Simulation summary

Calculations on PdRu6P4 (P-6m2) with DFT-r2SCAN yield a mean Bader basin volume V_Bader of Ru of 13.7 Å^3, a mean Bader basin volume V_Bader of Pd of 15.8 Å^3 and a mean Bader basin volume V_Bader of P of 12.5 Å^3. Calculations on TiCsBr3 (C2/m) with r2SCAN+U+rVV10 yield an occupation n_5p per Cs atom of 6.0, an occupied Cs 5p band centre relative to the VBM of -8.84 eV, an occupation n_3d per Ti atom of 2.7, an occupied Ti 3d band centre relative to the VBM of -1.40 eV, an occupation n_4p per Br atom of 5.6 and an occupied Br 4p band centre relative to the VBM of -3.66 eV. With r2SCAN+rVV10, we obtain for TlK2CsI4 (P2/m) an energy separation ΔE to the next valence band of 0.31 eV. Calculations on Ta2Ti4C3S3 (C2/c) with DFT-r2SCAN yield an occupation n_3d per Ti atom of 2.9, a centroid of the occupied Ti 3d PDOS (EF = 0) of -3.33 eV, an occupation n_5d per Ta atom of 3.9, a centroid of the occupied Ta 5d PDOS (EF = 0) of -4.40 eV, an occupation n_2p per C atom of 3.4 and a centroid of the occupied C 2p PDOS (EF = 0) of -4.38 eV.